First-principles data

1. Ca1 Cl2 O2 Pb2, substitutional Sb on the Pb site (SbPb) in a sheet, 1 of 10 replaced: DFT-HSE06 (remark: doubtful) ionisation energy 4.63 eV
2. Cu1 Fr1 O1 (Cmcm, orthorhombic), (100) facet, 12.2 Å slab: DFT-PBEsol ionisation energy 2.31 eV
3. K2HOBr (P21/m), (100) surface, 12.6 Å film: DFT-HSE06 ionisation energy 5.56 eV
4. Br1 H1 S1 Zr1, neutral missing Br atom (VBr) in a sheet, 48 atoms/cell: DFT-r2SCAN (remark: doubtful) ionisation energy 6.25 eV
5. Ga1 H1 Rb1 Sb1 (P3m1, trigonal), (11-20) facet, 10.9 Å slab: DFT-r2SCAN ionisation energy 4.15 eV
6. Be2 Se1 Te1 (I-42d, tetragonal), (110) facet, 7.6 Å slab: DFT-PBEsol ionisation energy 5.63 eV
7. barytocalcite BaCaC2O6, (010) facet, 5.2 Å slab: r2SCAN+D3(BJ)-ATM ionisation energy 6.26 eV
8. Cd4 Hg1 S2 Se3 (R3m, rhombohedral), (11-20) facet, 6.4 Å slab: HSE12 ionisation energy 6.35 eV
9. Hf3 S8 Zr1, substitutional Se on the S site (SeS) (next to 2 Hf and 1 Zr) in a sheet, 1 of 24 replaced: DFT-HSE06 ionisation energy 6.99 eV
10. SrMoO4 (P21/c), (001) surface, 7.0 Å film: DFT-PBEsol ionisation energy 7.27 eV
11. Cd5SSe4 (I-4), (100) surface, 4.8 Å film: vdW-DF2 ionisation energy 6.12 eV
12. tetragonal Na3SbS4 (P-421c), (001) surface, 10.8 Å film: r2SCAN+D3(BJ)-ATM ionisation energy 6.50 eV
13. Ge2 Si3 (C2/c, monoclinic), (001) facet, film thickness: 15.5 Å, termination: H: DFT-r2SCAN ionisation energy 4.75 eV
14. Ba1 Ca2 P2 (P-3m1, trigonal), (10-11) facet, 10.8 Å slab: r2SCAN+D3(BJ)-ATM+SOC ionisation energy 3.29 eV
15. Ga1 In3 P1 Sb3 (Cm, monoclinic), (010) facet, 8.8 Å slab: DFT-PBEsol ionisation energy 4.74 eV
16. Al1 As2 Ga3 N2 (Cm, monoclinic), (010) facet, 7.1 Å slab: DFT-HSE06 ionisation energy 5.33 eV